Simulation summary

When an In atom (neighbours O at 2.07, 2.07, 2.11, 2.12 and 2.32 Å; nearest metal Zn at 2.96 Å; 5.73 Å from the defect) at an O vacancy holding one H (charge 0; as H on metal; the missing O was bonded to 2 In and 2 Zn; nearest metals In at 2.1 Å, Zn at 2.4 Å, In at 2.4 Å, Zn at 2.6 Å and Ga at 4.1 Å) in low-density a-InGaZnO4 model with ρ = 5.24 g·cm⁻³ is calculated with LAK on r2SCAN geometries (remark: not checked against measurements; a learned potential made the glass; the isotropic part lacks core polarization; this form is never the stable one in HSE06), the ¹¹⁵In isotropic hyperfine coupling constant is 75.2 MHz, the A_min(¹¹⁵In) (hyperfine principal value of smallest magnitude) is 72.3 MHz, the ¹¹⁵In hyperfine coupling tensor principal component (intermediate in magnitude) is 72.9 MHz and the ¹¹⁵In hyperfine coupling tensor principal component (largest in magnitude) is 80.4 MHz.